First-principles data

B4C (Cm, No. 8), palladium interstitial, under the most favourable growth conditions for the dopant, Δμ_Pd = -0.34 eV relative to the elemental phase / r2SCAN with HSE06 band edges (remark: a lower state may be missing; the defect may not keep this charge in a larger cell; an unsure finite-size correction; not checked against measurements) / E_f(q = +3, EF = E_VBM): 5.57 eV
bare (111)-oriented aluminum surface, C atom (bonded to 2 H, N and C; one of 4 alike) of intact adsorbed Hf(NEtMe)4, areal coverage of 0.69 per square nanometer / r2SCAN ΔSCF on r2SCAN+rVV10 geometries (remark: its lab check passed, but had no case like this) / BE(C 1s) relative to the Fermi edge with single-line experimental calibration: 286.05 eV
third transition state in the aqueous cleavage of the Ge-Ge bond of GeH2(GeH3)-GeH3 (a cluster model of germanium) by F⁻, 6 further explicit waters, etchant at 1 mol/L, direct path with no adduct; at this point: H transfer / ωB97M-V/SMD//B3LYP-D4 / IAO-derived charge of the germanium center: 0.69 e / IAO charge q(Ge) of the leaving atom: -0.10 e
dangling bond on a Ge atom back-bonded to two Ge and one Si, near the interface between SiO2 and unstrained Si0.25Ge0.75(001), 0.5 Å into the Si0.25Ge0.75 from interface 2, total charge 0, reaction: Ge• + HF → Ge-F + H / r2SCAN+rVV10 (remark: one path at one site in one model; not checked against measurements) / reaction energy at infinite separation of reactants and products: 0.95 eV
an extra Hf atom in amorphous Ni50Ta50, relaxed from the largest voids, mean over sites / r2SCAN (remark: a learned potential made the glass) / Bader partial charge of hafnium at the transition state of the lowest-activation-energy hop: 1.09 e / atomic volume of Hf from Bader analysis, saddle point of the easiest hop: 14.1 Å3 / local magnetic moment of Hf at the transition state of the lowest-barrier jump: 0 μ_B / minimum Hf–neighbour separation at the saddle point of the most facile hop: 2.42 Å
C-type Sc2O3, beryllium-on-scandium substitution, substitutional on Wyckoff letter d (multiplicity 24), surrounded by 6 oxygen atoms averaging 2.12 Å away / r2SCAN with HSE06 band edges + a polaron self-interaction correction (remark: a charge may not be stable; the host's gap may be too narrow; the carriers probably lie mostly on the host's atoms; this method missed its lab check) / acceptor ionization energy (0/−): 1.46 eV / trap depth Ec − Et (0/−): 4.24 eV
reaction Sc(N(CH3)2)3* → Sc(CH3NCH2)(N(CH3)2)2* + H* on Al/Sc-terminated Al3Sc(111) precovered with 15.3 Al per nm², surface cell area 2.03 nm² / harmonic transition-state theory on r2SCAN+rVV10//rev-vdW-DF2 (remark: the same calculation in rev-vdW-DF2 missed its lab check on clean surfaces' barriers; the surface itself rearranges; an adsorbed state may be short-lived; the barrier may be far too high, as the path may not begin at the reactant's lowest pose; only an estimate, as no saddle converged; may be too fast, as any rise to the separated fragments isn't counted) / base-10 logarithm of the forward reaction rate constant in s⁻¹ at 200 °C: -0.2 / base-10 logarithm of the forward reaction rate constant in s⁻¹ at 300 °C: 2.0 / base-10 logarithm of the forward reaction rate constant in s⁻¹ at 400 °C: 3.6
(111)-oriented silicon with hydrogen surface termination outside the reaction site, band of the Si-Si stretch of SiH3 bonded to Si (mixed with the motion of the slab's own bonds; 2 modes per cell) at the reacting site after the step Si2H6(g) → SiH3* + SiH3* (at two neighbouring top atoms (bare Si and bare Si)), cell area 1.2 nm² / r2SCAN+rVV10 (remark: the product may have lower forms) / intensity-weighted band centre (harmonic): 455 1/cm / harmonic freq. (deuterated, H → D): 445 1/cm
reaction Al(N(CH3)2)2* + ZrCpCl3* → Al(N(CH3)2)2Cl* + ZrCpCl2* on Al-terminated D023-ZrAl3(110) / rev-vdW-DF2 (remark: this method missed its lab check) / activation energy Ea (reference: reactants adsorbed separately): 0.34 eV
gas-phase reaction between Ga(C2H5)3 and atomic O yielding Ga(CH3CH)(C2H5)2 and OH by abstraction / ωB97M-V//ωB97X-D3(BJ) (remark: this method missed its lab check on activation energies; the saddle lies below the separated products) / activation enthalpy at 298 K relative to the separated reactants on the triplet surface: -93.6 kJ mol⁻¹
wurtzite AlN (P63mc), Be on Al's site next to a vacancy of N, net spin 0 μB at charge 0 and 1 μB at charge -1 / HSE06 (remark: such values missed their lab check) / lattice relaxation energy in charge state 0, starting from the relaxed structure of charge state -1: 0.83 eV / Huang–Rhys S of the final charge state 0 after a vertical transition at the geometry of charge state -1: 15 / effective vibrational quantum ħΩ at charge 0 along the generalized coordinate Q between charge states 0 and -1: 47 meV / lattice relaxation energy in charge state -1, starting from the relaxed structure of charge state 0: 0.79 eV / Huang–Rhys S of the final charge state -1 after a vertical transition at the geometry of charge state 0: 14 / effective vibrational quantum ħΩ at charge -1 along the generalized coordinate Q between charge states 0 and -1: 48 meV
amorphous InGaO_x (In/Ga = 2/1), In atom (bonded to 5 O; 3.84 Å from the defect) at an O vacancy holding one H (charge -1; as H on metal; the missing O was bonded to 2 In and 1 Ga; nearest metals In at 1.6 Å, Ga at 1.8 Å, In at 2.2 Å, In at 3.5 Å and In at 3.5 Å) / r2SCAN (remark: such values missed their lab check, which had only other elements; a learned potential made the glass; it may ionize in a larger cell; metals trap two of the electrons, and in HSE06 such forms are almost never as stable as charge +1) / quadrupole coupling constant C_Q of ¹¹⁵In: 182 MHz / asymmetry ηQ of the quadrupole coupling tensor: 0.42
hydroxylated (-111)-oriented monoclinic HfO2 surface with 2.3 × 10¹⁴ terminal and 2.3 × 10¹⁴ bridging OH per cm², band of the antisymmetric Si-C stretch of CH3 bonded to Si (mixed with the rock of CH3 bonded to Si; 2 modes per cell) at the reacting site after the step O-H* + SiMe3Cl → O-SiMe3* + HCl, cell area 1.3 nm² / r2SCAN+rVV10 (remark: such values missed their lab check in r2SCAN+rVV10; the product may have lower forms) / intensity-weighted band centre (harmonic): 680 1/cm / harmonic freq. (deuterated, H → D): 554 1/cm
a free-standing (100) film of 6 cation layers cut from polar orthorhombic (Pca21) ZrO2, polar axis c, 1×2 cell, bare, doped with 1 Al for Zr and 1 F for O per 51 Å² cell, dopants in the outermost cation layer / r2SCAN+rVV10 (remark: not checked against measurements; the doped film is only metastable) / mean CN_eff(Al): 3.9 / average bond length d_avg at the Al site: 1.773 Å / average Bader charge of Al: 2.48 e / mean count of cations coordinating F: 1 / average bond length d_avg at the F site: 1.930 Å / average Bader charge of F: -0.72 e
gaseous RuOCl, name: chlorooxoruthenium / binary-encounter-Bethe (BEB) theory on G0W0 levels//ωB97X-D3(BJ) (remark: not checked against measurements; a ground state's spin is unsure) / Maxwell-averaged electron ionisation rate coefficient ⟨σv⟩ at Te = 2 eV: 2.9e-16 m³/s / Maxwell-averaged electron ionisation rate coefficient ⟨σv⟩ at Te = 3 eV: 2.4e-15 m³/s / Maxwell-averaged electron ionisation rate coefficient ⟨σv⟩ at Te = 5 eV: 1.5e-14 m³/s / Maxwell-averaged electron ionisation rate coefficient ⟨σv⟩ at Te = 10 eV: 7.6e-14 m³/s
free-standing TiO2(100) (α-PbO2-type parent phase, Pbcn, No. 60, thickness of 6 cation layers), hkl in the 4.5 × 5.5 × 4.9 Å cell setting, 3 H2O/27 Å² adsorbed on each face / r2SCAN+rVV10 (remark: not checked against measurements; some molecules are loosely bound and turn easily; sensitive to the arrangement of H; the k-mesh can miss a band edge) / mean electron affinity χ of the two faces, referenced to the bulk conduction band minimum: 4.27 eV
parallel bilayer of CdI2-type ZnCl2 on PtS2 midway between AbC AbC and AbC BcA stacking, stacking order: bottom → top, anions: uppercase, in-plane lattices: strained to match / HSE06-D3(BJ) on r2SCAN+rVV10 geometries (remark: not checked against measurements; sensitive to the layer spacing, which this method didn't relax) / ΔE_stack vs. AbC AbC: 17.97 meV per unit cell
α-cristobalite SiO2(101) with OSiMe3 and OH coverages of 2.4 and 2.4 nm⁻², O atom (in C5H5F3O2; bonded to H and C; donating an H bond to O) of reacted trifluoroacetylacetone (enol) (turned into C6H8F3O2 (with CH3 from the slab, on Si)), areal coverage of 0.61 per square nanometer / HSE06 ΔSCF on r2SCAN+rVV10 geometries (remark: its lab check passed, but had no case like this; one of several forms of this termination; other products may be lower) / O 1s binding energy (referenced to the vacuum level of the adsorbate-free surface, calibrated to one measured line): 538.12 eV / binding energy offset of the oxygen 1s photoemission peak from the substrate's own peak: 0.89 eV
added In atom in a-Zn2SiO4, charge state +3, averaged over cells / r2SCAN (remark: a learned potential made the glass) / Q_Bader(In) at the saddle point of the migration path: 1.99 e / net spin moment at the transition state of migration: 0.0 μ_B / NN distance of In (migration transition state, TS): 2.00 Å / elastic strain energy of the glass network at the migration transition state: 7.42 eV
amorphous In-Ga-Zn-O (In:Ga:Zn = 1:3:2), O atom (bonded to 3 Ga; 3.02 Å from the defect) at interstitial H (charge -1; as a hydroxyl; nearest metals Zn at 2.7 Å, Ga at 2.7 Å, Ga at 2.9 Å, In at 2.9 Å and Ga at 3.2 Å) / LAK on r2SCAN geometries (remark: such values missed their lab check; a learned potential made the glass; metals trap two of the electrons, and in HSE06 such forms are almost never as stable as charge +1) / ¹⁷O quadrupolar coupling constant C_Q: 5.40 MHz
Si2N2O (Cmc21, No. 36), manganese-on-silicon substitution, charge -2, spin 5/2, about C1 symmetry, nucleus: Mn with 1 O at 1.92 Å and 3 N at 1.99 to 2.02 Å, part of the defect and with the most spin / HSE06 (remark: transition-metal guests' couplings missed their lab check; the orbital term is left out, and may be large) / ⁵⁵Mn Fermi contact parameter: -119 MHz / dipolar part T of the ⁵⁵Mn hyperfine interaction (A∥ = a_iso + 2T): 1.21 MHz
amorphous ZrF4, reaction ZrI3* + F* + HI(g) → ZrI4* + HF(g) at a top Zr atom (originally bonded to 6 F), 1.39 nm² surface cell / HSE06-D3(BJ)//r2SCAN+rVV10 (remark: not checked against measurements; one site of one small amorphous model) / reaction energy ΔE for taking up the ligand: 0.17 eV
bare Cu(111) facet, reaction Cu(acac)2 → Cu(acac)* + acac* (dissociative adsorption), 0.88 nm² surface cell / RPBE//r2SCAN+rVV10 (remark: not checked against measurements; a bond of the adsorbed molecule has already changed) / adsorption energy of the reactant before it reacts (negative values mean binding): 1.18 eV
O vacancy with 2 N in place of 2 O beside it near the interface of amorphous Al2O3 on amorphous InGaZnO4, at a depth of 0.2 Å in amorphous InGaZnO4 from interface 1 / HSE06 (remark: one site in one model; involves a charge at which two N have bonded as N2 or its anion; the defect moves or rebonds away from this site; its depth differs with its charge; this method missed its lab check) / isotropic 14N hyperfine parameter at the most spin-polarized atom in charge state +5: 11.0 MHz